Calculated properties

r2SCAN with a full core hole predicts that an O atom (neighbours Zn at 1.85 Å (which has 4 O), Zn at 1.92 Å (4 O), In at 2.08 Å (6 O)) in a-InGaZnO4 (cooling rate 270 K/ps) (no defects, quench #2, broadening = 1 eV, energy calibrated to expt. ZnO peak) (remark: such values missed their lab check; a learned potential made the glass) has an O K-edge onset energy (σ = 0.25 Mb) of 531.55 eV, a normalized first moment of the O K-edge XAS spectrum over 528–548 eV of 538.74 eV, a photon energy of the 1st of 4 absorption maxima at the oxygen K edge of 533.2 eV, a position of the 2nd of 4 oxygen K-edge absorption peaks of 537.3 eV, a hν at O K-edge XAS peak 3 of 4 of 542.1 eV and an O K-edge XANES peak energy (peak 4 of 4) of 544.1 eV.